DFT results

Task: estimate the r2SCAN+rVV10 result for Sn-site Sb (Sb$_{\mathrm{Sn}}$) in cotunnite-type SnCl$_2$ in Pnma (1/8 substitution).
Answer: net magnetic moment of the simulation cell (spin only) 1 μB and largest on-site spin moment 0.357 μB